Calculated properties

Sc/V co-doped tetragonal HfO<sub>2</sub> (P42/nmc) with 6.25% Sc and 6.25% V on the cation sites, σ = 0, single SQS configuration, Hf<sub>28</sub>Sc<sub>2</sub>V<sub>2</sub>O<sub>64</sub> by r2SCAN+rVV10 (remark: the tetragonal cell is distorted, and is tetragonal only on average; the cell is held, and may deform if free) → effective polar phonon frequency 191 cm-1
a-InGaZnO (In:Ga:Zn = 1:2:1), O atom (neighbours Ga at 1.83 Å (which has 4 O), Ga at 1.90 Å (5 O), Zn at 1.92 Å (4 O)), non-defective cell, melt-quench realization 5, spectrum broadened by 1 eV, photon energies calibrated using the experimental ZnO peak by LAK with a full core hole on r2SCAN geometries (remark: not checked against measurements; a learned potential made the glass) → peak cross-section of the O K-edge absorption (1st of 3 peaks) 0.89 Mb, peak cross-section of the O K-edge absorption (2nd of 3 peaks) 1.05 Mb, peak cross-section of the O K-edge absorption (3rd of 3 peaks) 0.42 Mb
ZB gallium(III) arsenide, pair made of a vacancy on the gallium sublattice and a zinc atom occupying a gallium lattice site, net magnetization 2 μB (q = 0), 1 μB (q = -1) by r2SCAN + one-dimensional multiphonon theory with HSE06 coupling (remark: the same atoms are lower as another defect; it has rearranged away from the named sites; the spin is unsure; one vibration describes it poorly; such values missed their lab check badly, and real capture can be far faster) → direct multiphonon capture cross-section at 300 K (electron capture at charge 0) 1.2e-16 cm²
IrO<sub>2</sub> (iridium dioxide) (space group P4<sub>2</sub>/mnm), cobalt hopping between interstitial positions by r2SCAN → Bader charge of Co (in the lowest state) 1.16 e, magnetic moment of Co (in the lowest state) 2.17 μB, relaxation volume (in the lowest state) 10.6 Å³, shortest Co-O distance (in the lowest state) 1.92 Å, shortest Co-Ir distance (in the lowest state) 2.49 Å
bare tetragonal SrTiO3(001), TiO2-ended, recoil ejection of O from the surface, kick along the outward normal to the O atom, which has 2 O-Sr and 2 O-Ti bonds to the surface and is outermost, 1.21 nm² cell at 0 K by r2SCAN molecular dynamics (remark: not checked against measurements) → threshold recoil energy 9.96 eV, ratio of the threshold recoil energy to the frozen-atom removal energy 1.13
a-InGaZnO (In:Ga:Zn = 4:1:1), O atom (neighbours In at 2.10 Å (which has 6 O), In at 2.13 Å (6 O), In at 2.18 Å (5 O), In at 2.39 Å (4 O); 3.07 Å from the defect) at an O vacancy (charge 0; the missing O was bonded to 4 In; nearest metals In at 1.9 Å, In at 2.2 Å, In at 2.3 Å, In at 2.7 Å and In at 3.9 Å) by LAK ΔSCF on r2SCAN geometries (remark: not checked against measurements; a learned potential made the glass) → core-level O 1s binding-energy shift (relative to its element's mean in the defect-free film) -0.50 eV
bulk InSb (F-43m) in which 6.25% of the indium sites are occupied by cadmium (impurity density 9.0×10²⁰ cm⁻³), ordered neutral dopants, r2SCAN+rVV10 lattice parameters of the pristine host, spin-orbit coupling neglected by TASK on r2SCAN geometries (remark: the same calculation in HSE06 missed its lab check) → rise of the absorption edge (undoped host with as many holes in rigid bands) 0.624 eV, optical effective mass (undoped host with as many holes in rigid bands) 0.387 m_e, unscreened plasma energy (undoped host with as many holes in rigid bands) 1.79 eV
S vacancy with added Cl near the interface of amorphous HfO<sub>2</sub> on monolayer WS<sub>2</sub>, distance to interface 1 = 1.5 Å, in 1L-WS<sub>2</sub> by HSE06+D3(BJ) (remark: one site in one model) → net spin moment (charge state +1) 0.00 μB, length of the Cl atom's shortest bond, to W (charge state +1) 2.457 Å, intrinsic atomic orbital (IAO) charge of the Cl atom (charge state +1) -0.01 e